Computed values

According to ωB97X-D3(BJ), the gas-phase reaction Hf(CH3O)3Cp + cyclo[CH2SiH2CH2SiH2] → Hf(CH2SiH2CH2SiH2OCH3)(CH3O)2Cp (second reactant: a molecular model of a carbosilane ring of two Si; surface modeled: a low-k organosilicate) has a molar activation entropy from infinitely separated reactants along the singlet reaction path at 1 bar and 298 K of -229.8 J/(mol K) and a change in zero-point energy on going from the free reactants to the singlet transition state of 11.1 kJ/mol. According to ωB97X-D3(BJ), the gas-phase silylation Ru(C2H5)Cp(CO)2 + Si2H6 → Ru(SiH3)Cp(CO)2 + SiH3CH2CH3 has a molar activation entropy from infinitely separated reactants along the singlet reaction path at 1 bar and 298 K of -186.3 J/(mol K) and a change in zero-point energy on going from the free reactants to the singlet transition state of 6.0 kJ/mol. At the ωB97X-D3(BJ) level, the protolytic ligand substitution of TiCl4(g) with (CH3)2NNH2(g) that produces Ti(CH3N(CH3)NH)Cl3(g) and releases HCl(g) shows a molar activation entropy from infinitely separated reactants along the singlet reaction path at 1 bar and 298 K of -171.6 J/(mol K) and a change in zero-point energy on going from the free reactants to the singlet transition state of -9.7 kJ/mol. At the ωB97X-D3(BJ) level, the gas-phase addition OsO4 + Si2H6 → OsO2(SiH3O)2 shows a molar activation entropy from infinitely separated reactants along the singlet reaction path at 1 bar and 298 K of -156.4 J/(mol K) and a change in zero-point energy on going from the free reactants to the singlet transition state of 6.4 kJ/mol. According to ωB97X-D3(BJ), the gas-phase reaction Si(CH3)2(N(CH3)2)2 + Si(OCH3)(OSiH3)3 → Si(CH3)2(N(CH3)2)(OSi(OSiH3)3) + N(CH3)3 (second reactant: a molecular model of a methoxy group; surface modeled: silica) has a molar activation entropy from infinitely separated reactants along the singlet reaction path at 1 bar and 298 K of -246.6 J/(mol K) and a change in zero-point energy on going from the free reactants to the singlet transition state of 5.8 kJ/mol. According to ωB97X-D3(BJ), the gas-phase reaction Ru(C2H5)Cp(CO)2 + Si(NH2)4 → Ru(NH2)Cp(CO)2 + Si(NH2)3(CH2CH3) (second reactant: a molecular model of an amino group; surface modeled: silicon nitride) (remark: another of the model's groups binds in the highest saddle, which may lie too low) has a molar activation entropy from infinitely separated reactants along the singlet reaction path at 1 bar and 298 K of -215.1 J/(mol K) and a change in zero-point energy on going from the free reactants to the singlet transition state of 12.5 kJ/mol. According to ωB97X-D3(BJ), the addition reaction Rh(acac)(g) + CH4(g) → RhH(acac)(CH3)(g) (acac: acetylacetonate) (remark: a ground state's spin is unsure) has a S(TS) − S(separated reactants) at 298 K and 1 bar on the triplet path of -135.9 J/(mol K) and a zero-point component of ΔH‡ for the S = 1 pathway vs. separated reactants of -5.4 kJ/mol. At the ωB97X-D3(BJ) level, the gas-phase reaction Hf(CH3)2Cp2 + SiH(OSiH3)3 → HfH(CH3)2Cp + Si(OSiH3)3(cyclo[CHCHCHCHCH]) (second reactant: a molecular model of a hydride; surface modeled: silica) (remark: another of the model's groups binds in the highest saddle, which may lie too low) shows a molar activation entropy from infinitely separated reactants along the singlet reaction path at 1 bar and 298 K of -226.0 J/(mol K) and a change in zero-point energy on going from the free reactants to the singlet transition state of 4.9 kJ/mol. According to ωB97X-D3(BJ), the addition reaction Rh(acac)(g) + H2O(g) → RhH(acac)(OH)(g) (acac: acetylacetonate) (remark: a ground state's spin is unsure) has a S(TS) − S(separated reactants) at 298 K and 1 bar on the triplet path of -137.7 J/(mol K) and a zero-point component of ΔH‡ for the S = 1 pathway vs. separated reactants of -5.2 kJ/mol. According to ωB97X-D3(BJ), the gas-phase oxidative addition RhCl(CO) + HI → RhHClI(CO) has a molar activation entropy from infinitely separated reactants along the singlet reaction path at 1 bar and 298 K of -129.9 J/(mol K) and a change in zero-point energy on going from the free reactants to the singlet transition state of 3.5 kJ/mol. At the ωB97X-D3(BJ) level, the gas-phase silylation WH2Cp2 + SiH4 → WH2(SiH3)Cp + CpH shows a S(TS) − S(separated reactants) at 298 K and 1 bar on the triplet path of -109.6 J/(mol K) and a zero-point component of ΔH‡ for the S = 1 pathway vs. separated reactants of -8.2 kJ/mol. At the ωB97X-D3(BJ) level, the metathesis reaction SiCl(CH3)3 + BH3 → SiHCl(CH3)2 + BH2CH3 in the gas phase shows a molar activation entropy from infinitely separated reactants along the singlet reaction path at 1 bar and 298 K of -152.3 J/(mol K) and a change in zero-point energy on going from the free reactants to the singlet transition state of 19.8 kJ/mol. At the ωB97X-D3(BJ) level, the metathesis reaction Zn(CH3)2 + Si2H6 → ZnH(CH3) + CH3SiH2SiH3 in the gas phase shows a molar activation entropy from infinitely separated reactants along the singlet reaction path at 1 bar and 298 K of -153.8 J/(mol K) and a change in zero-point energy on going from the free reactants to the singlet transition state of 5.8 kJ/mol. At the ωB97X-D3(BJ) level, the oxidative addition PtCl2(CO)(g) + H2O(g) → PtH(OH)Cl2(CO)(g) shows a molar activation entropy from infinitely separated reactants along the singlet reaction path at 1 bar and 298 K of -149.5 J/(mol K) and a change in zero-point energy on going from the free reactants to the singlet transition state of -0.4 kJ/mol. According to ωB97X-D3(BJ), the metathesis reaction MoCl5 + Zn(C2H5)2 → Mo(C2H5)Cl4 + Zn(C2H5)Cl in the gas phase has a molar activation entropy from infinitely separated reactants along the doublet reaction path at 1 bar and 298 K of -195.9 J/(mol K) and a zero-point energy of the doublet transition state relative to the separated reactants of 1.9 kJ/mol. At the ωB97X-D3(BJ) level, the gas-phase reaction RuCp2 + C6H5OH → Ru(OC6H5)Cp + CpH (second reactant: a molecular model of a phenolic hydroxyl; surface modeled: an oxidised carbon mask, or a resist) shows a molar activation entropy from infinitely separated reactants along the singlet reaction path at 1 bar and 298 K of -157.6 J/(mol K) and a change in zero-point energy on going from the free reactants to the singlet transition state of -13.2 kJ/mol.